Compound; Space group; Case; Theory; Remark; e²qQ/h of ²⁷Al [MHz]; Integrated spin magnetization in the atom's Voronoi volume [electrons]
wurtzite AlN; P63mc; O on N's site next to O on N's site, charge +1, spin 1/2, about Cs symmetry, nucleus: Al with 3 N at 1.85 to 1.88 Å and 1 O at 1.87 Å, 3.21 Å from the atom with the most spin, mean of 2 alike; DD-PBE0 on HSE06 geometries; this charge is never the stable one; 10.5; 0.010
alpha-Al2O3; -; Hf(Al)-Hf(Al) complex, charge +1, spin 1/2, about D3 symmetry, nucleus: Al with 6 O at 1.83 to 2.00 Å, 3.51 Å from the atom with the most spin, mean of 6 alike; DD-PBE0 on HSE06 geometries; -; -3.54; 0.001